First-principles data

formula; space group; system; method; remark; effective activation energy at 300 °C of diffusion by the La vacancy, formation plus migration (in the basal plane) [eV]; effective activation energy at 300 °C of diffusion by the divacancy, formation plus migration (in the basal plane) [eV]; effective activation energy at 300 °C of diffusion by the La interstitial, formation plus migration (in the basal plane) [eV]; effective activation energy at 300 °C of diffusion by the Si interstitial, formation plus migration (in the basal plane) [eV]
LaSi2; I41/amd; 0.2 at.% excess Si; PBEsol + dilute-defect thermodynamics; "the same calculation in r2SCAN missed its lab check on diffusion in compounds; a lower path may exist"; 3.56; 3.49; 8.64; 2.53